Computed values

DFT-LDA gives a neutral Sb vacancy (site 4 of 4) in GaAl5Sb6 in Pmm2 (48-atom cell, from the pure elements) (remark: doubtful: it includes the strain energy of another functional's geometry) a defect formation enthalpy ΔHf of 3.53 eV.

r²SCAN predicts that a neutral Sn vacancy (V_Sn) in Hf2Fe3Sn in P63/mmc (36-atom cell, from the pure elements) has a defect formation enthalpy ΔHf of 3.14 eV.

PET-OMat-S (machine-learned potential) predicts that a neutral Cr vacancy in Mo4Cr3 in P6/mmm (28-atom cell, Cr-rich) has a defect formation enthalpy ΔHf of 2.25 eV.

GGA-PBEsol predicts that a neutral Nb vacancy (site 5 of 5) in HfNb11 in C2/m (36-atom cell, Nb-rich) has a defect formation enthalpy ΔHf of 2.78 eV.

MACE-MPA-0 (machine-learned potential) gives neutral Bi on the La site (Bi_La) in La2BiSbTe2 in P-4m2 (24-atom cell, from the pure elements) a defect formation enthalpy ΔHf of 4.09 eV.

PET-OMat-S (machine-learned potential) gives a neutral Zr vacancy (V_Zr) (site 3 of 3) in Zr5TiZn6 in Cmmm (36-atom cell, from the pure elements) a defect formation enthalpy ΔHf of 1.79 eV.

DFT-LDA gives neutral Sn on the Sb site (Sn_Sb) in Ag2SnSbTe4 in P2/m (32-atom cell, from the pure elements) (remark: doubtful: it includes the strain energy of another functional's geometry) a defect formation enthalpy ΔHf of -0.35 eV.

HSE predicts that neutral Al on the Ni site (Al_Ni) in NbRuNiAl in I-4m2 (32-atom cell, from the pure elements) (remark: doubtful: it includes the strain energy of another functional's geometry) has a defect formation enthalpy ΔHf of 0.38 eV.

r²SCAN gives a neutral O vacancy in AgNCO in R-3 (24-atom cell, from the pure elements) a defect formation enthalpy ΔHf of 0.16 eV.

PET-OMAD-S (machine-learned potential) gives a neutral Ti vacancy (V_Ti) in TiMoN in P4/nmm (24-atom cell, from the pure elements) a defect formation enthalpy ΔHf of 4.87 eV.

rev-vdW-DF2 gives a neutral O interstitial in HgZnSe2 in P-4m2 (32-atom cell, from the pure elements) (remark: doubtful: it includes the strain energy of another functional's geometry) a defect formation enthalpy ΔHf of -0.10 eV.

HSE predicts that a neutral Ta vacancy in Ta2W5Mo in Pbam (32-atom cell, from the pure elements) (remark: doubtful: it includes the strain energy of another functional's geometry) has a defect formation enthalpy ΔHf of 5.78 eV.

r²SCAN predicts that a neutral Ni vacancy (Vac_Ni) (next to 12 Ni) in VNi7 in Fm-3m (32-atom cell, Ni-rich) (remark: doubtful) has a defect formation enthalpy ΔHf of 1.29 eV.

GGA-PBEsol gives neutral P on the N site (P_N) (site 1 of 2) in Ga7N2P2As3 in P1 (28-atom cell, from the pure elements) a defect formation enthalpy ΔHf of -0.60 eV.

HSE gives neutral Ag on the Al site (Ag_Al) (5-fold site) in BaAgAl3 in I4mm (25-atom cell, from the pure elements) (remark: doubtful: it includes the strain energy of another functional's geometry) a defect formation enthalpy ΔHf of 0.06 eV.

HSE gives a neutral Mn-on-Ag antisite in MnAgAl2 in P4/mmm (32-atom cell, from the pure elements) (remark: doubtful: it includes the strain energy of another functional's geometry) a defect formation enthalpy ΔHf of 0.12 eV.

r²SCAN predicts that neutral Sb on the As site (Sb_As) (site 2 of 3) in In6P2As3Sb in P1 (24-atom cell, from the pure elements) has a defect formation enthalpy ΔHf of 0.52 eV.

OFR2 predicts that a neutral As vacancy (V_As) (site 2 of 3) in Al6P2As3Sb in Pmm2 (24-atom cell, from the pure elements) (remark: doubtful: it includes the strain energy of another functional's geometry) has a defect formation enthalpy ΔHf of 3.99 eV.

MS-PBEl predicts that a neutral W self-interstitial (W_i) in manganese tungsten oxide in Cmcm (36-atom cell, from the pure elements) (remark: not the ground state; doubtful: it includes the strain energy of another functional's geometry) has a defect formation enthalpy ΔHf of 5.75 eV.

r2SCAN+rVV10 predicts that a neutral Fe vacancy (V_Fe) in FeRhNi6 in P4/mmm (32-atom cell, from the pure elements) (remark: doubtful: it includes the strain energy of another functional's geometry) has a defect formation enthalpy ΔHf of 2.05 eV.

PET-OMat-S+D3(BJ) (machine-learned potential) predicts that a neutral Ta vacancy (V_Ta) in a sheet of NaTaOCl4 (28-atom cell, from the pure elements) has a defect formation enthalpy ΔHf of 11.31 eV.

r2SCAN+D3(BJ)+SOC gives a neutral Pd vacancy (V_Pd) (site 4 of 5) in ZrPd14Bi in P4/mmm (32-atom cell, from the pure elements) (remark: doubtful: it includes the strain energy of another functional's geometry) a defect formation enthalpy ΔHf of 1.10 eV.

r2SCAN+rVV10 predicts that a neutral Ti vacancy (V_Ti) in Cr2TiHf2N5 in R-3m (40-atom cell, from the pure elements) has a defect formation enthalpy ΔHf of 2.67 eV.

SevenNet-l3i5 (machine-learned potential) gives a neutral O vacancy (V_O) (4-fold site) in BaH4O3 in Pmc21 (32-atom cell, from the pure elements) a defect formation enthalpy ΔHf of 3.71 eV.